Calculated properties

compound, space group, functional, remark, reciprocal of the direction-averaged inverse hole effective mass [m_0]
C7H5N, Pc, DFT (LDA), doubtful, 2.777